- wurtzite GaN with Mg on 2.08% of the cation sites and O on 2.08% of the anion sites, stress-free, one quasi-random Ga47MgN47O cell, single domain: r²SCAN+rVV10 clamped-ion piezoelectric stress constant e33 -0.85 C m⁻², ionic contribution to the piezoelectric coefficient e33 1.66 C m⁻², elastic stiffness coefficient C33, clamped-ion contribution 458 GPa
- amorphous TiO2 with 4.1 OH/nm², (cyclopentadienyl)trimethoxohafnium adsorbed, 1.46 nm² cell: transition-state theory on rev-vdW-DF2//r²SCAN+rVV10 (remark: not checked against measurements; one patch of a glass that a learned potential made) Arrhenius activation energy for molecular desorption (250 °C) 1.73 eV, lg(k_des/s⁻¹), molecular desorption, T = 150 °C 3.3, lg(k_des/s⁻¹), molecular desorption, T = 250 °C 7.2, lg(k_des/s⁻¹), molecular desorption, T = 350 °C 9.9, lg(k_des/s⁻¹), molecular desorption, T = 450 °C 11.8
- dimerized Ge(100)-(2×1) with one terminal Ge-H bond per dimer atom, etch step (*Ge)2(*GeH)GeH + CF3(g) → (*Ge)2(*GeH)Ge• + CHF3(g) (CF3• taking H), 1.28 nm² cell: HSE06-D3(BJ)//r²SCAN+rVV10 (remark: its k-points omit Γ, so the gap may be too wide) calculated thin-slab energy gap before the reaction step, taking surface states into account 1.74 eV, highest occupied level of the slab relative to the vacuum level before reaction -5.11 eV, lowest unoccupied level of the slab relative to the vacuum level before reaction -3.36 eV, calculated electronic gap of the thin product slab (surface states included, no gas-phase products present) 1.10 eV, highest occupied energy level of the slab relative to vacuum after the reaction step and removal of any gaseous product -5.12 eV, vacuum-referenced energy of the slab's lowest unoccupied state after reaction and desorption of any volatile product -4.02 eV
- gas-phase reaction AuMe(C2H4) → AuMe + C2H4: a collision-limit estimate on ωB97M-V//PBE0-D3(BJ) (remark: not checked against measurements) upper bound on log10(k∞/s⁻¹) at 200 °C 4.2, upper bound on log10(k∞/s⁻¹) at 300 °C 6.4, upper bound on log10(k∞/s⁻¹) at 400 °C 7.9
- TiSi2 in Fddd, 0.2 at.% excess Si, with a the shortest axis and c the longest: RPBE + transition-state theory with r²SCAN vibrations (remark: the same calculation in r2SCAN missed its lab check on diffusion in compounds; leaves out a mechanism that could be faster; a lower path may exist) Ea of the formula-unit net-transport diffusivity (not tracer) at 300 °C, ∥ b 4.00 eV, log10 Db of whole formula units (Db in cm²/s, net transport along b, not tracer) at 100 °C -55.6, log10 Db of whole formula units (Db in cm²/s, net transport along b, not tracer) at 300 °C -36.8, log10 Db of whole formula units (Db in cm²/s, net transport along b, not tracer) at 400 °C -31.5
- monoclinic β polymorph of Ga2O3 (C2/m) with O-site S doping (site fraction 5.56%, dopant density 3.2×10²¹/cm³), periodic array of neutral dopants, site beside 3 Ga (1 of them tetrahedral), at the undoped r2SCAN lattice, no spin-orbit coupling: r²SCAN (remark: not checked against measurements) calculated intrinsic band gap of the host material 2.965 eV, calculated minimum filled-to-empty band gap E_gap of the doped material across the Brillouin-zone sampling points 2.492 eV
- aqueous conversion of [VO2(H2O)4]⁺ and C4H6O6 into [VO2(C4H6O6)(H2O)3]⁺ and H2O, ligand, in any protonation state: L-tartrate: ωB97M-V/SMD//B3LYP-D4 with 12 explicit outer waters (remark: not checked against measurements, and ωB97M-V/SMD's mean absolute error on binding constants is 1.8 log units) log Keq at 25 °C -1.7, ΔrG° at 25 °C 9.5 kJ mol⁻¹
- amorphous Si3N4 with 4.3 NH2 and 4.3 NH per nm², MoO2Cl2 adsorbed on a full inhibitor layer of 1,2-ethanedithiol (bound by ethanedithiol + NH2* → C2H5S2* + NH3; 3.4 per nm²), 1.16 nm² cell: ωB97M-V//r²SCAN+rVV10 (remark: not checked against measurements; one patch of a glass that a learned potential made; the reference layer relaxed to a lower form; the slab has a lower form) adsorption energy of the intact molecule, negative when bound -0.75 eV
- gas-phase reaction GaCl2(NMe2) → GaCl2 + NMe2: a collision-limit estimate on ωB97M(2)//PBE0-D3(BJ) (remark: not checked against measurements) upper bound on log10(k∞/s⁻¹) at 200 °C -15.6, upper bound on log10(k∞/s⁻¹) at 300 °C -9.5, upper bound on log10(k∞/s⁻¹) at 400 °C -5.2
- amorphous HfO2 on amorphous SiO2, Si atom (bonded to 3 O at 1.65 to 1.68 Å; 1.6 Å from the defect's centre; 3.3 Å into the amorphous SiO2 from the interface) at an O vacancy (charge -1; spin moment 1 μB; 3.1 Å into the amorphous SiO2 from the interface) in a stack: PBEsol ΔSCF on HSE06 geometries (remark: atoms' shifts narrowly missed their lab check; one small model of the interface; the frozen core made Si's shifts 12% too large in test molecules) initial-state term of the Si 2p XPS chemical shift, measured from the mean peak position within the amorphous SiO2 layer of the model without the defect -1.23 eV, Si 2p CLS, screening part (ref. mean line inside defect-free a-SiO2) -0.91 eV
- the aqueous cleavage of the Si-N bond of Si(OH)3-NHSi(OH)3 (a cluster model of silicon nitride) by OH⁻, 3 further explicit waters, etchant at 1 mol/L, associative path: LC-ωPBE-D3(BJ)/SMD//B3LYP-D4 (remark: this method missed its lab check; ωB97M-V's Si-N barriers are far below those from measured etch rates) maximum Gibbs energy rise from the reactants or any minimum to a later transition state at 25 °C 46.2 kJ mol⁻¹, per-bond log10 TST rate (rate in s⁻¹) for 1 M etchant at T = 25 °C 4.7
- tungsten vacancy in an isolated 2H-phase WS2 monolayer stretched biaxially by 2%: HSE06 (remark: depends on the cell's size; not checked against measurements) defect formation energy in the neutral charge state, with the W chemical potential set by bcc W 7.04 eV, formation energy in charge state 0 with the chemical potentials at the W-rich limit 7.04 eV, formation energy in charge state 0 with the chemical potentials at the S-rich limit 4.34 eV
- fluorinated alpha-Al2O3(0001), 15.3 F/nm², ligand transfer F* + BBr3 → Br* + BFBr2, which hands Br to a top Al atom (originally bonded to 3 O and 3 F), 1.37 nm² cell: rev-vdW-DF2//r²SCAN+rVV10 (remark: r2SCAN+rVV10 missed its lab check on barriers; a surface atom is also pulled from its site) forward activation barrier starting from the adsorbed reactant 2.63 eV, ETS − E_separated reactants 2.34 eV, Ea,rev (from the adsorbed products) 0.83 eV, maximum energy climb along the path through desorption, from any state to a later one 2.63 eV
- CH3NH_ads → CH3N_ads + H_ads on silicon-terminated Mo3Si(110): harmonic transition-state theory on optB88-vdW//rev-vdW-DF2 (remark: the same calculation in rev-vdW-DF2 missed its lab check on barriers) log10(kf/s⁻¹) at 200 °C 0.1, log10(kf/s⁻¹) at 300 °C 2.5, log10(kf/s⁻¹) at 400 °C 4.1, common logarithm of the rate constant of the back reaction in s⁻¹ per site, at 300 °C and unit coverages 4.5
- amorphous In-Ga-Zn oxide (In:Ga:Zn = 1:3:6), Zn atom (bonded to 4 O; 3.38 Å from the defect) at interstitial H (charge -1; as a hydroxyl; nearest metals Zn at 2.5 Å, Zn at 2.6 Å, Zn at 2.7 Å, Ga at 2.8 Å and Ga at 2.8 Å): LAK on r²SCAN geometries (remark: such values missed their lab check; a learned potential made the glass; metals trap two of the electrons, and in HSE06 such forms are almost never as stable as charge +1) zinc-67 quadrupolar coupling C_Q -26.1 MHz
- clean copper (111) surface, reaction HfCl4 → HfCl3* + Cl* at a full inhibitor layer of benzotriazole (bound by benzotriazole → C6H4N3* + ½ H2; 4.7 per nm²), 1.48 nm² cell, gas at 10 Pa: transition-state theory on rev-vdW-DF2//r²SCAN+rVV10 (remark: not checked against measurements; from a constrained structure, not a true saddle; with estimated vibrations) Ea(from adsorbed state, 250 °C) in the Arrhenius rate law 2.58 eV, log10 of the rate constant from the adsorbed state in s⁻¹ at 250 °C -12.1, log10(k_rev/s⁻¹) at 250 °C 12.4, log10 of the forward rate per site in s⁻¹ at 250 °C, ignoring the reverse reaction -22.8
- clean Si(111)-2×2 with adatoms, band of the rock of CH3 bonded to Si (mixed with the wag of SiH2 bonded to C and Si; 2 modes per cell) at the reacting site after the step SiH3CH3(g) → SiH2CH3* + H* (at an adatom and the nearest rest atom (bare Si and bare Si)), 1.5 nm² cell: r²SCAN+rVV10 (remark: the product may have lower forms) band composition (share of the assigned motion) 59 %
- clean tungsten (110) surface, reaction HfCp(NMe2)3 → C11H22HfN3* + H* (by C-H scission; HfCp(NMe2)3 = (cyclopentadienyl)tris(dimethylamido)hafnium), 1.13 nm² cell: r²SCAN+rVV10 (remark: not checked against measurements) reaction energy from the separated reactants to the adsorbed products -4.35 eV
- elementary step MoO(OH)F2* + * → MoOF2* + OH* on Mo(110): rev-vdW-DF2 (remark: this method puts whole depositions too far uphill) reaction energy at infinite separation of the adsorbed species -0.26 eV
- amorphous 3:1:1 indium-gallium-zinc oxide, O atom (bonded to 3 In; 3.82 Å from the defect) at an O vacancy holding one H (charge +1; as H on metal; the missing O was bonded to 2 In and 1 Zn; nearest metals In at 1.8 Å, Zn at 1.9 Å, In at 2.1 Å, In at 3.3 Å and Zn at 3.4 Å): r²SCAN (remark: not checked against measurements; a learned potential made the glass; includes a lasting rearrangement of the glass; without the cell's charged background, about 0.2 eV higher per unit of positive charge; with the core hole its sign may differ) ΔEB(O 1s, initial state) with respect to the pristine-film O average -0.36 eV, O 1s binding energy shift in the initial-state approximation, relative to the same atom without the defect 0.17 eV
- Sc(C2H4)Cl2 adsorbed on Al/Sc-terminated Al3Sc(111): optB88-vdW//rev-vdW-DF2 (remark: the same calculation in rev-vdW-DF2 missed its lab check) formation energy relative to Sc(s), CH4(g), HCl(g) and H2(g) -3.67 eV
- gaseous Ga(C5Me5)Me2, name: dimethyl(pentamethylcyclopentadienyl)gallium: PBE0-D3(BJ)//ωB97X-D3(BJ) (remark: not checked against measurements) vertical ionization potential 7.16 eV, first adiabatic ionization energy (cation relaxes to a rearranged structure) 6.66 eV, adiabatic EA (anion rearranges during geometry optimization) 0.10 eV, VDE of the rearranged anion 1.05 eV
- a-InZnO (In:Zn = 1:1), O atom (neighbours Zn at 2.04 Å (which has 4 O), In at 2.07 Å (5 O), In at 2.14 Å (5 O), In at 2.28 Å (6 O)), defect-free, quenched sample 3, 1 eV broadening, energy scale calibrated to ZnO's measured peak: r²SCAN with half a core hole (remark: such values missed their lab check; a learned potential made the glass) photon energy at which the O K-edge absorption cross section first reaches 0.25 Mb 531.55 eV, O K-edge XAS intensity-weighted average energy (IWAE, 528–548 eV) 538.37 eV, E_peak (O K-edge XAS, peak 1 of 2) 534.2 eV, O K-edge photoabsorption peak location (no. 2 of 2) 538.0 eV
- gaseous AlMe2(GeH3), name: (germyl)dimethylaluminium: ωB97M-V without VV10//ωB97X-D3(BJ) (remark: not checked against measurements) mean static electronic polarizability ⟨α⟩ 13.6 Å³